DFT results

## IrO3Sr (#63)
GGA-PBEsol results
density of states within about 0.4 eV of the Fermi energy: 0.492 states/eV per atom
DOS spin polarization near EF: -5.73 %
largest single-site spin moment (m_max): 0.213 Bohr magnetons

## Hf2S2SeTe (#156), neutral Li_i defect, 24-atom supercell
optB86b-vdW results
density of states within about 0.4 eV of the Fermi energy: 0.297 states/eV per atom

## Co2NiSi6 (#12), neutral V_Ni defect, 36-atom supercell
LDA results
density of states within about 0.4 eV of the Fermi energy: 0.278 states/eV per atom

## rock-salt tantalum monocarbide (#225)
r²SCAN results
remark: doubtful
density of states within about 0.4 eV of the Fermi energy: 0.302 states/eV per atom

## AlCTiW (#164), neutral V_W defect, 32-atom supercell
GGA-PBE results
density of states within about 0.4 eV of the Fermi energy: 0.323 states/eV per atom

## Si2CGe (P3m1), Ga substituting for Si (next to 1 Ge and 3 Si), 25% Ga
LDA results
density of states within about 0.4 eV of the Fermi energy: 0.184 states/eV per atom

## IrPd2Ni5Si8 (Pm)
r²SCAN results
density of states within about 0.4 eV of the Fermi energy: 0.285 states/eV per atom

## CoNi2PdGe2Si2 (Pm)
GGA-PBEsol results
density of states within about 0.4 eV of the Fermi energy: 0.346 states/eV per atom